{"formula": "ZrIrNi2Si4", "sg": "Pm", "xc": "PBEsol", "Ir–neighbour distance averaged over the 9 closest atoms [angstrom]": 2.589}